DFT results

At the r2SCAN+rVV10 with HSE06 band edges level, P-3m1 ZrS2(0001) on P-31m SrSb2O6(11-20) shows a valence offset (film less substrate) of 1.96 eV and a conduction offset (film less substrate) of -1.23 eV.
According to r2SCAN+rVV10 with HSE06 band edges, a RuAl2 (001)/Cu2WS4 (001) stack has a valence offset (film less substrate) of 1.60 eV and a conduction offset (film less substrate) of -0.107 eV.
According to r2SCAN+rVV10 with HSE06 band edges, P-4m2 AlGaAs2(112) [zincblende (110)] on Fm-3m BaSe(100) has a valence offset (film less substrate) of 0.963 eV and a conduction offset (film less substrate) of 0.0456 eV.
According to r2SCAN+rVV10 with HSE06 band edges, a Si (110)/Y2SiO5 (20-1) stack has a valence offset (film less substrate) of 4.31 eV and a conduction offset (film less substrate) of -1.13 eV.